Calculated properties

When Ga2 Sr1 Zn1(110) [Cmcm, #63] (8.5 Å thick) is calculated with r2SCAN+D3(BJ), the electron work function is 2.21 eV.

We ran GGA-PBEsol on Nb1 Rb1 S3(010) [Cmc2₁, #36] (12.1 Å thick) (remark: doubtful) and found that its electron work function is 4.57 eV.

When Au2 In1(101) [I4/mcm, #140] (9.1 Å thick) is calculated with LDA, the electron work function is 4.71 eV.

When Au1 In2 Pd2(100) [P4/mbm, #127] (3.7 Å thick) is calculated with r²SCAN, the electron work function is 4.48 eV.

We ran r2SCAN+SOC on the (11-20) surface of BaNiGa2 [R-3m] (4.1 Å film) and found that its electron work function is 3.05 eV.

When Ge1 S5 Sc6(010) [C2/m, #12] (11.0 Å thick) is calculated with HSE06, the electron work function is 2.85 eV.

We ran r2SCAN+rVV10 on Al3 Ir1 Ni2 Y3(101̄0) [P6̄2m, #189] (12.1 Å thick) and found that its electron work function is 3.21 eV.

We ran GGA-PBEsol on Bi1 Mg5 Rh6(010) [Cmmm, #65] (13.2 Å thick) and found that its electron work function is 4.32 eV.

When Ir1 Mg5 Pd4(101) [P4/mmm, #123] (9.3 Å thick) is calculated with r²SCAN, the electron work function is 3.83 eV.

When a thin film exposing the (010) face of Mo3 V1 (t_film ≈ 9 Å, surface ∥ parent {110}_cubic, outermost V → Ta) is calculated with optB88-vdW, the electron work function is 4.65 eV.

When Ca1 Ge1 Li2(110) [Fm3̄m, #225] (11.6 Å thick) is calculated with LDA, the electron work function is 3.19 eV.

When Bi2 Ca1 Nb1 O8(010) [Cmmm, #65] (3.6 Å thick) is calculated with r²SCAN, the electron work function is 5.55 eV.

When the (110) surface of Y4RuNi3 [P4/mmm] (7.1 Å film) is calculated with r2SCAN+rVV10, the electron work function is 3.55 eV.

When the (110) surface of MnFeCoPd [P4mm] (7.7 Å film) is calculated with GGA-PBEsol, the electron work function is 4.70 eV.

When a (0001) film of Ti3Mo2 (about 9 Å thick ({111} on the underlying cubic axes), with V for the outermost Ti) is calculated with GGA-PBEsol, the electron work function is 4.24 eV.

When the (11-20) surface of Ba5Sr2 [R-3m] (10.2 Å film) is calculated with GGA-PBEsol, the electron work function is 2.50 eV.

We ran GGA-PBEsol on the (100) surface of ZrRhPdAl [I-4m2] (6.2 Å film) and found that its electron work function is 4.02 eV.

When Ag1 Au4(110) [C2/m, #12] (10.3 Å thick) is calculated with GGA-PBEsol, the electron work function is 4.92 eV.

We ran HSE06 on a thin film exposing the (010) face of Al1 Ni5 (t_film ≈ 11 Å, surface ∥ parent {110}_cubic, outermost Ni → Cu) (remark: doubtful) and found that its electron work function is 4.29 eV.

When In1 Pd2 Zn1(110) [Fm3̄m, #225] (4.4 Å thick) is calculated with r2SCAN+D3(BJ), the electron work function is 4.45 eV.

When a thin film exposing the (0001) face of Al4 Ir2 Mn1 (thickness t ≈ 13 Å (ordered-cell indices), Sn substitution at the outermost Al sites) is calculated with LDA, the electron work function is 4.62 eV.

When Ge2 Pb1 Sr2(100) [Cmmm, #65] (6.0 Å thick) is calculated with v2-sregTM, the electron work function is 3.42 eV.

When Ir1 Nb2 Pd1 Si2(010) [Pmc2₁, #26] (7.3 Å thick) is calculated with LDA, the electron work function is 4.55 eV.

When the (11-20) surface of TiIrGe [P-6m2] (8.5 Å film) is calculated with optB88-vdW, the electron work function is 4.40 eV.

When Ca1 Rh1 Sb2(100) [P4/nmm, #129] (6.5 Å thick) is calculated with GGA-PBEsol, the electron work function is 4.07 eV.

We ran HISS on the (11-20) surface of ScCuIn [P63/mmc] (4.5 Å film) and found that its electron work function is 4.13 eV.

When In2 Mg1(010) [Cm, #8] (8.4 Å thick) is calculated with HSE06, the electron work function is 3.53 eV.

When Hf4 Sc3 Zr4(110) [Immm, #71] (7.7 Å thick) is calculated with r²SCAN, the electron work function is 4.20 eV.

We ran rev-vdW-DF2 on N1 Ti1 W1(110) [I4₁md, #109] (6.0 Å thick) and found that its electron work function is 3.80 eV.

We ran r2SCAN+rVV10 on Co2 Mn1 Ta1(110) [Fm3̄m, #225] (8.3 Å thick) and found that its electron work function is 4.83 eV.

We ran r2SCAN+SOC on Hf1 Nb2 Sn2 Zr1(100) [I4mm, #107] (8.0 Å thick) and found that its electron work function is 4.25 eV.

We ran HSE06 on the (10-10) surface of Pd5Ni [R32] (4.0 Å film) and found that its electron work function is 4.43 eV.